Calculated properties

α-cristobalite SiO2(101) with 4.9 single Si-OH groups per nm², reaction O-Ni(iPr-amd)* + H2S → O-Ni(SH)* + HiPr-amd (co-reactant's ligand exchange; following O-H* + Ni(iPr-amd)2 → O-Ni(iPr-amd)* + HiPr-amd; the grafted Ni is bonded to one O and one OH of the surface; iPr-amd = N,N'-diisopropylacetamidinato), surface supercell of 1.63 nm² by r²SCAN+rVV10 (remark: the reference surface isn't in its lowest form; the reference surface relaxed to a lower form) → transition-state interatomic distance of the Ni–N bond broken in the reaction, larger of two values 1.97 angstrom, lower bound on the magnitude of the imaginary frequency at the transition state 432 cm^-1